Simulation summary

[HSE06 on r²SCAN+rVV10 geometries] unsupported (001) nanosheet comprising 6 cationic layers of t-ZrO₂ (P42/nmc), indexed on a 3.6 × 3.6 × 5.2 Å cell, with 3 H2O taken up on each face per 26 Å² cell (remark: not checked against measurements; the film left that phase as it relaxed, and what it became depends on the search; some molecules are loosely bound and turn easily; sensitive to the arrangement of H; the k-mesh can miss a band edge): ionisation energy I measured to the upper of the slab's two vacuum levels = 6.33 eV, ionization energy of the surface with the lower vacuum level = 6.14 eV, higher-vacuum-level-side electron affinity = 0.84 eV, χ (surface with lower E_vac) = 0.65 eV, calculated VBM–CBM gap (counting any surface states) = 5.49 eV
[r²SCAN on r²SCAN+rVV10 geometries] adsorbate-free Cu(111), reacted NF3 (split into FN (on Cu) and 2 × F (on Cu)), coverage 1.14 per nm² (remark: other products may be lower): Φ_(surface+adsorbate) = 5.60 eV